First-principles data

monoclinic LaSrO4 (Cm, monoclinic), (010) surface, film 10.1 angstroms in thickness
functional: PBEsol
specific surface energy: 0.8 J m-2

tetragonal AlPt2MgCa (I-4m2, tetragonal), (100) surface, film 6.1 angstroms in thickness
functional: HSE06
remark: doubtful: it includes the strain energy of another functional's geometry
specific surface energy: 1.1 J m-2

tetragonal lanthanum tantalate (I4_1/a, tetragonal), (101) surface, film 9.7 angstroms in thickness
functional: rSCAN
remark: doubtful: it includes the strain energy of another functional's geometry
specific surface energy: 1.1 J m-2

ZnSe (Pmmn), (010) surface, 18.4 Å film
functional: PBEsol+D3
remark: doubtful: it includes the strain energy of another functional's geometry
specific surface energy: 0.4 J m-2
lab value: ZnSe (F-43m): surface energy = 0.6 J/m² ((110) face, fracture energy, fracture experiments)

triclinic Au5Pd4Sc (P-1, triclinic), (001) surface, film 12.1 angstroms in thickness
functional: WC
remark: doubtful: it includes the strain energy of another functional's geometry
specific surface energy: 1.6 J m-2

monoclinic InAg8Au2 (C2/m, monoclinic), (001) surface, film 12.5 angstroms in thickness
functional: AM05
remark: doubtful: it includes the strain energy of another functional's geometry
specific surface energy: 1.4 J m-2

tetragonal AgPt (P4/nmm, tetragonal), (110) surface, film 5.9 angstroms in thickness
functional: CHGNet 0.3.0 (machine-learned potential)
specific surface energy: 0.8 J m-2

Fe2Ga3 (P-3m1), (0001) surface, 14.6 Å film
functional: HSEsol
remark: doubtful: it includes the strain energy of another functional's geometry
specific surface energy: 1.8 J m-2

tetragonal Ag4Au (I4/m, tetragonal), (110) surface, film 4.5 angstroms in thickness
functional: PET-MAD-S 1.6 (machine-learned potential)
specific surface energy: 1.1 J m-2

tetragonal TaMgN2 (I4_1/amd, tetragonal), (101) surface, film 7.7 angstroms in thickness
functional: HSEsol+SOC
remark: doubtful: it includes the strain energy of another functional's geometry
specific surface energy: 2.5 J m-2

monoclinic Nb6Ti2Zr (C2/m, monoclinic), (010) surface, film 9.2 angstroms in thickness
functional: r2SCAN
specific surface energy: 2.0 J m-2

tetragonal Ti2As (I4/mmm, tetragonal), (001) surface, film 7.0 angstroms in thickness
functional: PBEsol
specific surface energy: 1.8 J m-2

hexagonal HfK2H6 (P-62m, hexagonal), (10-10) surface, film 21.7 angstroms in thickness
functional: WC
remark: doubtful: it includes the strain energy of another functional's geometry
specific surface energy: 0.4 J m-2

rhombohedral Al2ZnBa (R-3m, rhombohedral), (11-20) surface, film 4.3 angstroms in thickness
functional: HSE06
remark: doubtful: it includes the strain energy of another functional's geometry
specific surface energy: 0.7 J m-2

tetragonal CdMg2N2 (I4/mmm, tetragonal), (110) surface, film 8.8 angstroms in thickness
functional: HSE06
remark: doubtful: it includes the strain energy of another functional's geometry
specific surface energy: 0.5 J m-2

monoclinic GaInTe3 (P2_1/c, monoclinic), (001) surface, film 22.1 angstroms in thickness
functional: MACE-MPA-0 (machine-learned potential)
specific surface energy: 0.2 J m-2

monoclinic RuSr3C4 (C2/m, monoclinic), (010) surface, film 5.6 angstroms in thickness
functional: r2SCAN+SOC
remark: doubtful: it includes the strain energy of another functional's geometry
specific surface energy: 1.2 J m-2

tetragonal Al4NiLa2Ge2 (I4/mmm, tetragonal), (100) surface, film 6.3 angstroms in thickness
functional: LDA
remark: doubtful: it includes the strain energy of another functional's geometry
specific surface energy: 1.3 J m-2

rhombohedral Ga8Ni6Mg (R-3, rhombohedral), (0001) surface, film 9.6 angstroms in thickness
functional: HSE06
remark: doubtful: it includes the strain energy of another functional's geometry
specific surface energy: 1.5 J m-2

Rb2NaRuF6 (Fm-3m), (110) surface, 12.0 Å film
functional: r2SCAN
remark: doubtful: the reference from which the result counts may be unsound
specific surface energy: 0.3 J m-2

AgOF (C2/m), (010) surface, 7.2 Å film
functional: r2SCAN
remark: doubtful: the cell's symmetry or starting geometry may have kept it from a lower structure
specific surface energy: 0.3 J m-2

tetragonal ZnCu2Br4 (I-42m, tetragonal), (101) surface, film 14.9 angstroms in thickness
functional: PBEsol+U
remark: doubtful: it includes the strain energy of another functional's geometry
specific surface energy: 0.1 J m-2

V2Sn (I4/mmm), (101) surface, 6.1 Å film
functional: HSE06
remark: doubtful: it includes the strain energy of another functional's geometry
specific surface energy: 1.9 J m-2

monoclinic Sc7Y3 (C2/m, monoclinic), (100) surface, film 8.3 angstroms in thickness
functional: PBEsol
specific surface energy: 1.3 J m-2